lanthanum-doped HfO<sub>2</sub>/SiO<sub>2</sub> on (001) silicon, Si dangling bond (backed by two Si and one O) (charge -1; 0.2 Å into the Si from the Si/SiO2 interface at the channel's upper face; nearest its centre are Si at 0.0 Å, O at 1.7 Å and Si at 2.4 Å) in a stack / PBEsol on HSE06 geometries (remark: atoms' shifts narrowly missed their lab check; one small model of the interface) / initial-state O 1s BE shift due to the defect for the atom with the higher of 2 distinct values 3.7 Å from its center -0.01 eV / defect-induced Si 2p XPS binding energy shift in the initial-state approximation, averaged over 2 atoms located 3.8 Å from the center of the defect -0.30 eV / defect-induced O 1s BE shift in the initial-state approximation (one atom, 3.9 Å from the defect center) -0.20 eV / defect-induced Si 2p BE shift in the initial-state approximation (one atom, 3.9 Å from the defect center) -0.32 eV / average initial-state Si 2p BE shift due to the defect for the 2 atoms in the lower-valued of 2 groups 4.0 Å from its center -0.31 eV / initial-state Si 2p BE shift due to the defect for the atom with the higher of 2 distinct values 4.0 Å from its center -0.03 eV
Si<sub>4</sub>O<sub>5</sub>N<sub>2</sub> film on the Si(001) substrate, N vacancy (charge +1; 3.0 Å into the amorphous Si4O5N2 from the interface; nearest its centre are O at 0.1 Å, Si at 1.8 Å and Si at 1.8 Å) in a stack / PBEsol on HSE06 geometries (remark: atoms' shifts narrowly missed their lab check; one small model of the interface; atoms move off their sites) / defect-induced chemical shift of the oxygen 1s binding energy (initial state, one atom, lower-valued of 2 environments at 2.7 Å from the defect centre) 0.85 eV / average initial-state O 1s BE shift due to the defect for the 2 atoms in the higher-valued of 2 groups 2.7 Å from its center 0.97 eV / defect-induced N 1s BE shift in the initial-state approximation (one atom, 2.7 Å from the defect center) 0.71 eV / defect-induced N 1s BE shift in the initial-state approximation (one atom, 2.8 Å from the defect center) 0.82 eV / defect-induced Si 2p BE shift in the initial-state approximation (one atom, 3.0 Å from the defect center) 0.66 eV / defect-induced O 1s BE shift in the initial-state approximation (one atom, 3.1 Å from the defect center) 0.63 eV
monoclinic HfO<sub>2</sub>(001)/amorphous SiO<sub>2</sub> stack, O vacancy (charge +2; 1.5 Å into the monoclinic HfO2 from the interface; nearest its centre are O at 1.9 Å, Hf at 2.3 Å and Hf at 2.3 Å) in a stack / PBEsol on HSE06 geometries (remark: atoms' shifts narrowly missed their lab check; one small model of the interface) / defect-induced O 1s XPS binding energy shift in the initial-state approximation, averaged over 2 atoms located 3.5 Å from the center of the defect 0.65 eV / defect-induced O 1s BE shift in the initial-state approximation (one atom, 3.6 Å from the defect center) 0.59 eV / defect-induced Hf 4f BE shift in the initial-state approximation (one atom, 3.9 Å from the defect center) 0.42 eV
amorphous HfO2 between TiN(001) electrodes with 5.2 more O per nm², interstitial Cl (2.3 Å into the amorphous HfO2 from the electrode's outer plane; nearest its centre are Cl at 0.0 Å, Ti at 2.4 Å and Hf at 2.6 Å) in a stack / PBEsol on r²SCAN geometries (remark: atoms' shifts narrowly missed their lab check; one small model of the interface; the stack has a lower, rebuilt form; includes a wider rearrangement of the stack) / initial-state O 1s BE shift due to the defect for the atom with the higher of 2 distinct values 3.1 Å from its center -0.05 eV / initial-state N 1s BE shift due to the defect for the atom with the 3rd highest of 3 distinct values 3.2 Å from its center -0.14 eV / defect-induced initial-state N 1s binding-energy shift for one atom 3.2 Å from the defect center (2nd highest value among 3 site types at that distance) -0.01 eV / defect-induced N 1s BE shift without final-state effects (one atom 3.2 Å from the defect center, maximum signed value of the 3 site types there) 0.06 eV / defect-induced N 1s BE shift in the initial-state approximation (one atom, 3.3 Å from the defect center) -0.05 eV / average initial-state O 1s BE shift due to the defect for the 2 atoms in the lower-valued of 2 groups 3.3 Å from its center -0.01 eV
a-Al<sub>2</sub>O<sub>3</sub>/bixbyite In<sub>2</sub>O<sub>3</sub>(001), O vacancy (charge +2; 1.2 Å into the amorphous Al2O3 from the interface; nearest its centre are O at 1.6 Å, Al at 2.1 Å and In at 2.5 Å) in a stack / PBEsol on HSE06 geometries (remark: atoms' shifts narrowly missed their lab check; one small model of the interface) / initial-state O 1s BE shift due to the defect for the atom with the higher of 2 distinct values 3.3 Å from its center 0.63 eV / defect-induced In 3d BE shift in the initial-state approximation (one atom, 3.3 Å from the defect center) 0.36 eV / defect-induced O 1s BE shift in the initial-state approximation (one atom, 3.4 Å from the defect center) 0.62 eV / defect-induced O 1s BE shift in the initial-state approximation (one atom, 3.5 Å from the defect center) 0.53 eV
model 2 of the SiO<sub>2</sub>/Si(001) interface, Si dangling bond (backed by three Si, a centre of the Pb family) (charge -1; 0.9 Å into the Si from the interface; nearest its centre are Si at 0.0 Å, Si at 2.3 Å and Si at 2.4 Å) in a stack / PBEsol on HSE06 geometries (remark: atoms' shifts narrowly missed their lab check; one small model of the interface) / initial-state O 1s BE shift due to the defect for the atom with the higher of 2 distinct values 3.4 Å from its center -0.37 eV / defect-induced O 1s BE shift in the initial-state approximation (one atom, 3.8 Å from the defect center) -0.33 eV / defect-induced Si 2p XPS binding energy shift in the initial-state approximation, averaged over 5 atoms located 3.9 Å from the center of the defect -0.35 eV / defect-induced Si 2p XPS binding energy shift in the initial-state approximation, averaged over 2 atoms located 4.0 Å from the center of the defect -0.43 eV / defect-induced Si 2p BE shift in the initial-state approximation (one atom, 4.1 Å from the defect center) -0.41 eV
slab of GaN with SiO<sub>2</sub>-covered polar faces, O vacancy (charge +2; 4.4 Å into the amorphous SiO2 from the interface at the Ga face (0001) of GaN; nearest its centre are O at 0.2 Å, Si at 1.5 Å and Si at 1.8 Å) in a stack / PBEsol on HSE06 geometries (remark: atoms' shifts narrowly missed their lab check; one small model of the interface; includes a wider rearrangement of the stack; atoms move off their sites; the defect has rebonded away from its first site) / defect-induced O 1s BE shift in the initial-state approximation (one atom, 0.2 Å from the defect center) 0.88 eV / defect-induced Si 2p BE shift in the initial-state approximation (one atom, 1.5 Å from the defect center) 0.64 eV / defect-induced Si 2p BE shift in the initial-state approximation (one atom, 1.8 Å from the defect center) 1.39 eV / defect-induced O 1s BE shift in the initial-state approximation (one atom, 2.4 Å from the defect center) 0.43 eV / defect-induced chemical shift of the oxygen 1s binding energy (initial state, one atom, lower-valued of 2 environments at 2.6 Å from the defect centre) 0.44 eV / initial-state O 1s BE shift due to the defect for the atom with the higher of 2 distinct values 2.6 Å from its center 0.58 eV
HfO<sub>2</sub> film on the Si(001) substrate, interstitial H (charge +1; 2.2 Å into the amorphous HfO2 from the interface; nearest its centre are H at 0.0 Å, O at 1.0 Å and O at 2.1 Å) in a stack / PBEsol on HSE06 geometries (remark: atoms' shifts narrowly missed their lab check; one small model of the interface) / defect-induced O 1s BE shift in the initial-state approximation (one atom, 3.3 Å from the defect center) 0.18 eV / defect-induced Si 2p BE shift in the initial-state approximation (one atom, 3.4 Å from the defect center) 0.15 eV / defect-induced Hf 4f BE shift in the initial-state approximation (one atom, 3.5 Å from the defect center) 0.22 eV / defect-induced O 1s BE shift in the initial-state approximation (one atom, 3.5 Å from the defect center) 0.22 eV